First-principles data

When RbAu(110) [Pm-3m, #221] (11.9-Å-thick slab) is calculated with vdW-DF-C09, the ionization potential (IP) is 2.18 eV.
When Cd2ZnS2Se(100) [I-4m2, #119] (6.1-Å-thick slab) is calculated with PBEsol, the ionization potential (IP) is 5.60 eV.
We ran r2SCAN+D3(BJ) on a sheet of HfSeTe [P3m1] (1 layer) and found that its ionization potential (IP) is 4.93 eV.
We ran HSE06@PBE on InGaAlAs3(100) [Imm2, #44] (8.2-Å-thick slab) and found that its ionization potential (IP) is 5.35 eV.
When ordered GaP0.8As0.2(100) [Imm2, #44] (3.9-Å-thick slab) is calculated with r2SCAN, the ionization potential (IP) is 5.81 eV.
When a (100) film of Sc3In2N5 (about 9 Å thick ({211} on the underlying cubic axes), with Al for the outermost Sc) is calculated with PBEsol, the ionization potential (IP) is 4.64 eV.
When a (001) film of TiO2 (about 9 Å thick, with S for the outermost O) is calculated with PBEsol, the ionization potential (IP) is 7.17 eV.
When ordered Ge0.25Si0.75(11-20) [R3m, #160] (H-passivated thin film, t = 5.8 Å) is calculated with r2SCAN, the ionization potential (IP) is 4.92 eV.
We ran PBE on FeAsCl(010) [Pmn21, #31] (22.9-Å-thick slab) (remark: doubtful) and found that its ionization potential (IP) is 4.81 eV.
When a (111)-oriented slab of CaF2 (around 13 angstroms thick, outermost fluorine swapped out for bromine) is calculated with PBE, the ionization potential (IP) is 7.51 eV.
When MgZr2O5(001) [Cmcm, #63] (5.2-Å-thick slab) is calculated with PBEsol, the ionization potential (IP) is 5.48 eV.
When a nanosheet of CrSiTe3 [R-3, #148] (2-layer stack) is calculated with LDA, the ionization potential (IP) is 5.30 eV.
When monoclinic Ga2O3(100) (11.9-Å-thick slab) is calculated with PBE0@PBE, the ionization potential (IP) is 8.78 eV.
When a sheet of HfPtS2Se2 [Pm] (2 layers) is calculated with LDA (remark: doubtful), the ionization potential (IP) is 5.29 eV.
When a nanosheet of BiSbSeTe2 [C2/m, #12] (3-layer stack) is calculated with PBE+D3(BJ), the ionization potential (IP) is 4.84 eV.
We ran HSE06 on Si-I(110) (H-passivated thin film, t = 13.6 Å) and found that its ionization potential (IP) is 5.07 eV.
When a nanosheet of BN [P-6m2, #187] (4-layer stack) is calculated with r2SCAN+rVV10 (remark: doubtful), the ionization potential (IP) is 6.10 eV.
When a nanosheet of ordered In0.5Ga0.5Se0.5Te0.5 [P3m1, #156] (2-layer stack) is calculated with PBE+D3(BJ) (remark: doubtful), the ionization potential (IP) is 5.20 eV.
We ran optB88-vdW on 3C-SiC(110) (H-passivated thin film, t = 6.2 Å) and found that its ionization potential (IP) is 5.40 eV.
When a (11-20)-oriented slab of ordered Ga0.5Al0.5P (~8 Å thick ({110} of the parent cubic lattice), outermost P replaced by As) is calculated with PBE, the ionization potential (IP) is 5.20 eV.
We ran PBE on the (11-20) surface of ferroelectric LiTaO3 [R3c] (10.4 Å film) and found that its ionization potential (IP) is 6.66 eV.
When HgTe (F-43m) is measured, the ionisation energy is 5.5 eV (photoelectric threshold). We ran HSEsol on HgTe(110) [F-43m, #216] (9.4-Å-thick slab) and found that its ionization potential (IP) is 5.48 eV.
When Li2MgZrO4(100) [I-4m2, #119] (8.4-Å-thick slab) is calculated with HSE06, the ionization potential (IP) is 6.27 eV.
When a nanosheet of MoSe2 is calculated with PBEsol, the ionization potential (IP) is 5.36 eV.